Calculations on HfCl4 adsorbed on Ru(0001), with a full layer of H in fcc hollows (1.01 nm² cell) with transition-state theory on r2SCAN+rVV10 (remark: not checked against measurements; another reaction may be faster) yield a Arrhenius activation energy of molecular desorption (250 °C) of 0.39 eV, a log10 of the prefactor of molecular desorption in s⁻¹ (250 °C) of 16.1, a log10 of the rate constant of molecular desorption in s⁻¹ (150 °C) of 11.4, a log10 of the rate constant of molecular desorption in s⁻¹ (250 °C) of 12.3 and a log10 of the rate constant of molecular desorption in s⁻¹ (350 °C) of 12.9.
Calculations on H2 adsorbed on methylated amorphous SiO2 (a model of SiOCH), with 2.8 Si-CH3 and 1.4 OH per nm², carrying the product of O-H* + Ru(cymene)(chd) → O-Ru(cymene)(chd·H)* (1.45 nm² cell) with transition-state theory on optB88-vdW//r2SCAN+rVV10 (remark: not checked against measurements; one patch of a glass that a learned potential made; the slab may have a lower form) yield a Arrhenius activation energy of molecular desorption (250 °C) of 0.02 eV, a log10 of the rate constant of molecular desorption in s⁻¹ (150 °C) of 12.6, a log10 of the rate constant of molecular desorption in s⁻¹ (250 °C) of 12.7, a log10 of the rate constant of molecular desorption in s⁻¹ (350 °C) of 12.7 and a log10 of the rate constant of molecular desorption in s⁻¹ (450 °C) of 12.7.
Calculations on benzaldehyde adsorbed on amorphous Si3N4 with 4.3 NH2 and 4.3 NH per nm² (1.16 nm² cell) with transition-state theory on ωB97M-V//r2SCAN+rVV10 (remark: not checked against measurements; one patch of a glass that a learned potential made; the slab has a lower form) yield a Arrhenius activation energy of molecular desorption (250 °C) of 0.73 eV, a log10 of the rate constant of molecular desorption in s⁻¹ (150 °C) of 8.5, a log10 of the rate constant of molecular desorption in s⁻¹ (250 °C) of 10.2, a log10 of the rate constant of molecular desorption in s⁻¹ (350 °C) of 11.3 and a log10 of the rate constant of molecular desorption in s⁻¹ (450 °C) of 12.1.
Calculations on (cyclopentadienyl)tris(dimethylamido)hafnium adsorbed on a full inhibitor layer of butanethiol (bound by BuSH → C4H9* + S* + ½ H2; 2.7 per nm²), less one molecule per cell, on W (110), bare (supercell area of 1.48 nm²) with transition-state theory on r2SCAN+rVV10 (remark: not checked against measurements; with estimated vibrations) yield a Arrhenius activation energy of molecular desorption (250 °C) of 1.39 eV, a log10 of the prefactor of molecular desorption in s⁻¹ (250 °C) of 24.0, a log10 of the rate constant of molecular desorption in s⁻¹ (150 °C) of 7.5, a log10 of the rate constant of molecular desorption in s⁻¹ (250 °C) of 10.6 and a log10 of the rate constant of molecular desorption in s⁻¹ (350 °C) of 12.8.
With transition-state theory on optB88-vdW//r2SCAN+rVV10, we obtain for MoO2Cl2 adsorbed on a full inhibitor layer of butanethiol (bound by BuSH → C4H9S* + H*; 0.8 per nm²) on bare a-HfO2 (supercell area of 1.19 nm²) (remark: not checked against measurements; one patch of a glass that a learned potential made; with estimated vibrations) a Arrhenius activation energy of molecular desorption (400 °C) of 2.20 eV, a log10 of the rate constant of molecular desorption in s⁻¹ (250 °C) of -2.6, a log10 of the rate constant of molecular desorption in s⁻¹ (400 °C) of 2.2 and a log10 of the rate constant of molecular desorption in s⁻¹ (550 °C) of 5.1.
With transition-state theory on HSE06-D3(BJ)//r2SCAN+rVV10, we obtain for MoO2Br2 adsorbed on a full inhibitor layer of acetic acid (bound by AcOH + OH* → C2H3O2* + H2O; 5.4 per nm²) on amorphous Al2O3 with 7.2 OH per nm² (1.11 nm² cell) (remark: not checked against measurements; one patch of a glass that a learned potential made; the reference layer relaxed to a lower form; the slab has a lower form; with estimated vibrations) a Arrhenius activation energy of molecular desorption (400 °C) of 1.00 eV, a log10 of the rate constant of molecular desorption in s⁻¹ (250 °C) of 7.9, a log10 of the rate constant of molecular desorption in s⁻¹ (400 °C) of 10.1 and a log10 of the rate constant of molecular desorption in s⁻¹ (550 °C) of 11.4.